According to PBEsol+D3(BJ), MgZn$_{3}$S$_{2}$Se$_{2}$ (space group C2, no. 5) (remark: doubtful: it includes the strain energy of another functional's geometry) has an energy relative to the composition-weighted average of Mg$_{2}$SSe and Zn$_{2}$SSe in their I-42d forms of 10.22 meV atom⁻¹.
At the r²SCAN+D3(BJ)-ATM level, BaScLiSSe$_{2}$ (space group Cmcm, no. 63) (+2% biaxial strain in the (100) plane, other dimensions held) shows a strain-induced change in total energy of 7.312 meV atom⁻¹ and an average of the two in-plane principal stresses (tension taken as positive) of 2.411 GPa.
At the PBEsol+U level, BaOsAsO$_{6}$ (space group P312, no. 149) (remark: not the ground state) shows an average DOS within approximately ±0.2 eV of the Fermi level of 0.450 states/eV per atom, a spin polarization P close to the Fermi level of 56.02 % and a largest single-site spin moment (m$_{max}$) of 1.684 μ_B.
According to PET-OMAD-S (machine-learned potential), the cesium lithium bromide Cs$_{3}$Li$_{2}$Br$_{5}$ (space group Imm2, no. 44) has a lowest ω$_{opt}$(Γ) (< 0 if imaginary) of 29.24 1/cm.